Crystal & Space group & Case & Theory & Remark & Result \\
\hline
4H-SiC/SiO2 heterostructure formed on the polar faces & - & O atom (bonded to 2 Si at 1.62 Å with an angle of 166°; 2.3 Å from the defect's centre; 1.8 Å into the amorphous SiO2 from the interface at the C face (000-1) of 4H-SiC) at interstitial H (charge 0; spin moment 1 μB; 0.3 Å into the amorphous SiO2 from the interface at the C face (000-1) of 4H-SiC) in a stack & PBEsol ΔSCF on HSE06 geometries & atoms' shifts narrowly missed their lab check; one small model of the interface; the mean of any spin-split line & defect-induced shift in the O 1s binding energy of the same atom 0.04 eV \\
the gas-phase dissociative ionization e⁻ + MoCl3(PMe3)2 → MoCl3(PMe3)⁺ + PMe3 + 2 e⁻ & - & - & ωB97M-V//ωB97X-D3(BJ) & not checked against measurements & thermodynamic threshold (T = 0 K) 8.15 eV \\
gas-phase ion-pair formation e⁻ + PMe2(SMe) → PMe2⁺ + SMe⁻ + e⁻ & - & - & B2GP-PLYP-D3(BJ)//ωB97X-D3(BJ) & not checked against measurements & thermodynamic threshold (T = 0 K) 8.99 eV \\
TaSi2 & P6222 & Mn on Ta's site & RPBE on r2SCAN geometries & not checked against measurements & heat of solution of manganese (references: bulk Mn and bulk Ta) 1.25 eV \\
step in which adsorbed RhCl(CO)2 and adsorbed Al react to give adsorbed Rh(CO)2 and adsorbed AlCl on Rh(111) & - & - & rev-vdW-DF2 & this method puts whole depositions too far uphill & reaction energy E_rxn, non-interacting separate adsorbates -0.75 eV \\
gaseous AlMe2(OtBu) & - & name: (tert-butoxo)dimethylaluminium & binary-encounter-Bethe (BEB) theory on Hartree-Fock orbitals with an ωB97M-V threshold & not checked against measurements & total electron-impact ionization cross section at 10 eV 0.0745 Å²; total electron-impact ionization cross section at 12 eV 0.450 Å²; total electron-impact ionization cross section at 15 eV 1.91 Å²; total electron-impact ionization cross section at 20 eV 6.59 Å²; total electron-impact ionization cross section at 30 eV 13.4 Å²; total electron-impact ionization cross section at 50 eV 19.2 Å² \\
bare rutile SnO2(110) & - & - & HSE06//r2SCAN+rVV10 & a thin slab's edges, which may be those of its other face & valence band maximum relative to vacuum -8.65 eV; E_CBM − E_vac -6.23 eV \\
O diffusion in bulk fcc Al & - & - & r2SCAN meta-GGA & this method missed its lab check & relative stability of substitutional O (energy above the lowest-energy O state there) 0.62 eV; energy penalty for interstitial occupancy by O relative to its most stable state there 0.00 eV \\
aqueous half-reaction [Co(H3SiO4)(H2O)5]²⁺ + e⁻ ⇌ [Co(H3SiO4)(H2O)5]⁺ & - & ligand, in any protonation state: silicate & PBE0-D3(BJ)/SMD//B3LYP-D4 with no outer waters and a literature proton hydration energy & the same calculation in ωB97M-V/SMD missed its lab check; the method's mean absolute error on like measurements is 0.38 V & standard potential E° vs. SHE 2.23 V \\
BPSG (Si28B6P4O75 model, Si:B:P = 14:3:2) & - & reaction P-O + NH3 → P-NH2 + H-O of one molecule with one P-O bond, P–O scission at a site chosen as representative, 1.56 Å bond, target P bound to 4 O, leaving-group O shared by 1 P and 1 Si with a bridging angle of 151° & r2SCAN+rVV10 & not checked against measurements; the glass is a bond-switching model & insertion energy of the intact molecule from the gas phase to a site beside the bond in the empty glass -0.36 eV \\
InGaZnO4 (amorphous, initially bare) after O → S substitution at 12.0 nm⁻² & - & reaction O(surface) + 1/2 S2(g) → S(surface) + 1/2 O2(g), in-plane supercell area: 1.16 nm2 & HSE06//r2SCAN+rVV10 & not checked against measurements; a rebuilt layer, which a real surface needn't reach; one patch of a glass that a learned potential made; the slab may be too thin & mean energy change of the reaction on going from zero to this coverage 0.83 eV \\
decomposition of adsorbed Ru(C2H5)(CO)2 to adsorbed Ru(C2H5)(CO) and adsorbed CO on the Ru(0001) surface & - & - & optB88-vdW//rev-vdW-DF2 & this method puts whole depositions too far uphill & reaction energy E_rxn, non-interacting separate adsorbates 0.00 eV \\
gas-phase dissociative electron attachment e⁻ + SiMe(OMe)2 → SiMe(OMe) + OCH3⁻ & - & - & B2GP-PLYP-D3(BJ)//ωB97X-D3(BJ) & not checked against measurements & thermodynamic threshold (T = 0 K) 1.87 eV \\
Cu2O(100) with 5.6×10¹⁴ cm⁻² bridging OH (copper native oxide model) & - & reaction Hf(NEtMe)4 → Hf(NEtMe)3* + NEtMe* (with further changes of bonds; Hf(NEtMe)4 = tetrakis(ethylmethylamido)hafnium), 1.43 nm² periodic slab model & HSE06-D3(BJ)//r2SCAN+rVV10 & r2SCAN+rVV10 missed its lab check on barriers; a higher saddle may lie on the way; an unconfirmed saddle & activation barrier relative to the adsorbed state 0.57 eV; energy of the transition state with respect to the separated reactants -1.04 eV \\
the Σ33 (441)[1-10] symmetric tilt grain boundary in fcc Ir & - & - & DFT (PBEsol) & the same calculation in r2SCAN missed its lab check & interfacial energy of the grain boundary 1.811 J/m^2 \\
a-In–Ga–Zn–O with cation ratio In:Ga:Zn = 5:1:6 & - & O atom (neighbours Zn at 1.90 Å (which has 3 O), Zn at 1.90 Å (4 O), In at 2.06 Å (6 O); 3.2 Å from the defect) at an O vacancy holding one H (charge -1; as H on metal; the missing O was bonded to 1 In, 1 Ga and 1 Zn; nearest metals In at 1.7 Å, In at 2.0 Å, In at 2.3 Å, Zn at 2.3 Å and Zn at 3.7 Å) & r2SCAN meta-GGA & such values missed their lab check; a learned potential made the glass; the structure isn't a minimum in HSE06; metals trap two of the electrons, and in HSE06 such forms are almost never as stable as charge +1 & ¹⁷O quadrupole coupling C_Q (eQV_zz/h) 4.39 MHz; quadrupolar asymmetry parameter η_Q 0.56 \\
the reaction acac* + O* → CH3C(O)CHC(CH2)O* + OH* on Mo(321) & - & acac: acetylacetonate & optB88-vdW//rev-vdW-DF2 & not checked against measurements & reaction energy E_rxn, non-interacting separate adsorbates 0.20 eV \\
amorphous ternary oxide containing indium and zinc in a mole ratio of 1 to 1 & - & O atom (bonded to 1 In and 3 Zn; 3.09 Å from the defect) at an O vacancy holding one H (charge +1; as H on metal; the missing O was bonded to 4 In; nearest metals In at 2.1 Å, In at 2.2 Å, In at 2.2 Å, In at 2.4 Å and Zn at 3.5 Å) & r2SCAN meta-GGA & not checked against measurements; a learned potential made the glass; without the cell's charged background, about 0.2 eV higher per unit of positive charge; with the core hole its sign may differ & ΔE_B(O 1s, initial state) with respect to the pristine-film O average 0.05 eV; initial-state O 1s core-level binding energy shift relative to the same atom in the defect-free structure -0.03 eV \\
Σ5 (310)[001] symmetric tilt coincidence-site-lattice boundary in CsCl-type NiAl with S occupying the Al site & - & Γ = 1/0.78 atoms/nm² & DFT (PBEsol) & not checked against measurements & min E_seg vs. substitutional solute in bulk NiAl (E_seg < 0: segregation favored) -1.47 eV \\
P42/nmc tetragonal Hf0.5Zr0.5O2, Sc on 12.5% of cation sites, compensating O vacancies on 3.12% of O sites & - & in-plane cell vectors of the polar phase's (111) plane scaled by +2% biaxial strain, own orientation of lowest energy, one special quasi-random Hf14Zr14Sc4O62 cell & DFT-LDA & not checked against measurements; the tetragonal cell is distorted, and is tetragonal only on average & min(a_pc, b_pc, c_pc) 5.049 angstrom; intermediate pseudocubic lattice constant 5.064 angstrom; longest pseudocubic axis 5.109 angstrom \\
free pair of neutral scandium atoms & - & lowest-energy electronic solution found & scalar-relativistic r2SCAN & - & ΔE from the lowest to the next-lowest electronic configuration found at R = 0.25 Å 0.97 eV; ΔE from the lowest to the next-lowest electronic configuration found at R = 0.3 Å 0.79 eV; ΔE from the lowest to the next-lowest electronic configuration found at R = 0.35 Å 0.14 eV; ΔE from the lowest to the next-lowest electronic configuration found at R = 0.7 Å 0.50 eV; ΔE from the lowest to the next-lowest electronic configuration found at R = 0.8 Å 0.06 eV; ΔE from the lowest to the next-lowest electronic configuration found at R = 0.9 Å 0.25 eV \\
V_O near the m-ZrO2(001)/a-SiO2 interface & - & a-SiO2 side, 4.9 Å from interface 1, site with 2 Si nearest neighbors & HSE06 hybrid DFT & one site in one model; a metastable level; this method missed its lab check & vertical level above the valence band of monoclinic ZrO2, charge +2 to +1 4.58 eV; relaxation energy after the vertical transition from charge +2 to +1 2.57 eV; configuration coordinate displacement ΔQ for the +2/+1 transition 10.0 amu^½ Å \\
gaseous ZnHBr & - & name: bromohydridozinc & ωB97M-V without VV10//ωB97X-D3(BJ) & not checked against measurements & α_iso (static, electronic) 7.11 Å3 \\
GaP (gallium phosphide) & - & N interstitial migration, path: the lowest for long-range travel, charge 0 & HSE06 hybrid DFT & not checked against measurements & E_m 1.47 eV; pressure derivative of the migration barrier, dE_m/dP -0.8 Å3; strain derivative of the migration barrier for biaxial strain in the (001) plane (tensile positive), minimum over orientations -49 meV/%; biaxial strain sensitivity of the activation energy for migration, (001) plane, tension positive, signed maximum over orientations 114 meV/%; min. dE_m/dε over orientations (uniaxial stress ∥ [110], tensile ε > 0) -24 meV/%; largest (most positive) strain coefficient of the migration energy among orientations, under uniaxial tension along [110] 72 meV/% \\